First-principles data

We ran r²SCAN+rVV10 on K<sub>4</sub>CeTb<sub>3</sub>S<sub>8</sub> (R-3m, rhombohedral) and found that its local magnetic moment on Ce excluding the Tb 4f moments is 0.99 μ_B.
When GdTbCl6 (C2) is calculated with r²SCAN+rVV10, the local magnetic moment on Gd excluding the Tb 4f moments is 6.95 μ_B.